Computed values

We ran HISS on Si substituting for Al near the a-Al₂O₃/a-SiO₂ interface (layer: amorphous Al₂O₃, distance from interface 2: 4.9 Å, bonded atoms: 5 O) (remark: one site in one model; the glass itself may hold the carrier; includes a wider rearrangement of the stack; involves a charge at which the stack's own anions bond to each other; the same calculation in HSE06 missed its lab check) and found that its thermodynamic transition level ε(+3/+1) relative to the valence band maximum of amorphous Al₂O₃ is 0.79 eV.